DFT results

1. ordered Si2.5Ge0.5C2 (Cm, no. 8), neutral germanium antisite on the silicon site (next to 3 C), 30-atom cell: LDA density of states within about 0.4 eV of the Fermi level 0.084 states/eV per atom
2. epsilon-Ti2N (P42/mnm, no. 136), neutral nitrogen-site vacancy, 24-atom cell: PBE density of states within about 0.4 eV of the Fermi level 0.636 states/eV per atom
3. NaPd3O4 (Pm-3n, no. 223), hafnium at the sodium position, 1 in 4: RPBE density of states within about 0.4 eV of the Fermi level 0.251 states/eV per atom
4. tetragonal WSi2 (I4/mmm, no. 139), niobium at the tungsten position, under -0.5% of biaxial strain in the (001) plane, 1 in 9: PBEsol density of states within about 0.4 eV of the Fermi level 0.173 states/eV per atom
5. InAlNSb (R3m, no. 160), neutral fluorine in an interstitial position, 28-atom cell: LDA density of states within about 0.4 eV of the Fermi level 0.236 states/eV per atom
6. ZnFe15 (Pm-3m): AM05 density of states within about 0.4 eV of the Fermi level 0.998 states/eV per atom, spin polarisation near the Fermi level -1.89 %, largest spin moment on one atom 2.342 μB
7. La (I4/mmm), Zr substituting for La, 1 in 36: PBEsol density of states within about 0.4 eV of the Fermi level 1.598 states/eV per atom
8. Hf2CN (P-1, no. 2): PBEsol density of states within about 0.4 eV of the Fermi level 0.220 states/eV per atom